r²SCAN run on fcc In finished: density of states within about 0.2 eV of the Fermi level = 0.432 states/eV per atom, mean Fermi velocity = 15.21 10⁵ m/s
vdW-DF-cx run on ordered W0.5Mo0.5N [P3m1] finished: density of states within about 0.2 eV of the Fermi level = 0.329 states/eV per atom
revPBE run on InSn [C2/m] finished: density of states within about 0.2 eV of the Fermi level = 0.470 states/eV per atom, mean Fermi velocity = 13.25 10⁵ m/s
rev-vdW-DF2 run on CdPtGe2O4 [Cm] finished: density of states within about 0.2 eV of the Fermi level = 0.240 states/eV per atom
PW91 run on MoZrS4 [Cmmm] finished: density of states within about 0.2 eV of the Fermi level = 0.778 states/eV per atom
AM05 run on Ti [Fm-3m] finished: density of states within about 0.2 eV of the Fermi level = 1.645 states/eV per atom, mean Fermi velocity = 3.553 10⁵ m/s, shear modulus (Hill average) = 38.33 GPa, Young's modulus (Hill average) = 103.3 GPa, elastic constant C11 = 138.7 GPa, elastic constant C12 = 99.50 GPa [measured: Ti (α (hcp), P63/mmc): Young's modulus = 107 GPa (298 K); Ti (α, P63/mmc): shear modulus = 45.6 GPa]
revTPSS run on TiNbCSi [R3m] finished: density of states within about 0.2 eV of the Fermi level = 0.601 states/eV per atom, mean Fermi velocity = 4.195 10⁵ m/s
GGA-PBE run on FeNiB2 [Pmn21], +2.4% biaxial strain in the (001) plane (remark: doubtful) finished: density of states within about 0.2 eV of the Fermi level = 0.403 states/eV per atom
DFT-LDA run on Zr5C2N3 [R-3m], -2.4% biaxial strain in the (0001) plane finished: density of states within about 0.2 eV of the Fermi level = 0.255 states/eV per atom
RPBE run on Fe2Co3Ni3 [P-4m2] finished: density of states within about 0.2 eV of the Fermi level = 0.760 states/eV per atom, spin polarisation near the Fermi level = -58.28 %, largest spin moment on one atom = 2.777 μB
GGA-PBEsol run on Hg4As [R-3m] finished: density of states within about 0.2 eV of the Fermi level = 0.469 states/eV per atom
r²SCAN run on MnVAs2Br2 [Pm] (remark: doubtful) finished: density of states within about 0.2 eV of the Fermi level = 0.282 states/eV per atom, spin polarisation near the Fermi level = 49.00 %